CaNi2P2(100) [I4/mmm], 3.9 Å film
functional: DFT (PBEsol)
electronic density of states near the Fermi level (within about 0.2 eV): 0.309 states/eV per atom

Ag2CuSn [Pmn21]
functional: PBE+rVV10L
electronic density of states near the Fermi level (within about 0.2 eV): 0.255 states/eV per atom

CoCuSi2(010) [Pmn21], 5.2 Å film
functional: DFT-LDA
electronic density of states near the Fermi level (within about 0.2 eV): 0.742 states/eV per atom

Mn3Sn [P63/mmc], (0001) surface, 8.6 Å film
functional: r2SCAN meta-GGA
electronic density of states near the Fermi level (within about 0.2 eV): 0.814 states/eV per atom
spin polarisation in the vicinity of the Fermi level: -44.06 %
highest spin moment of any atom: 3.705 μ_B

IrCo3 [Cmc21], (110) surface, 8.7 Å film
functional: DFT (PBE)
electronic density of states near the Fermi level (within about 0.2 eV): 1.268 states/eV per atom
spin polarisation in the vicinity of the Fermi level: -48.07 %
highest spin moment of any atom: 1.925 μ_B

tantalum nitride (TaN) [P-62m], (10-10)-oriented surface, 6.0 Å film
functional: DFT (PBE)
electronic density of states near the Fermi level (within about 0.2 eV): 0.445 states/eV per atom

FeB-type titanium monosilicide(001) [Pnma], 5.0 Å film
functional: DFT (PBEsol)
electronic density of states near the Fermi level (within about 0.2 eV): 1.217 states/eV per atom

PtNiGeSi [P21/m]
functional: PW91
electronic density of states near the Fermi level (within about 0.2 eV): 0.371 states/eV per atom